## HfZrN₂ (P4/mmm), -3% biaxial strain in the (001) plane
PET-MAD-S 1.6 (machine-learned potential) results
volume per atom: 11.3 A^3/atom

## Sc₆MgCdC₂ (Fm3̄m), +3% biaxial strain in the (001) plane
GGA-PBEsol results
volume per atom: 19.4 A^3/atom

## In₂GaAlO₆ (R3), -4.5% biaxial strain in the (0001) plane
GGA-PBEsol results
volume per atom: 10.1 A^3/atom

## Mg₃Zn₅O₈ (C2)
vdW-DF2 results
volume per atom: 13.5 A^3/atom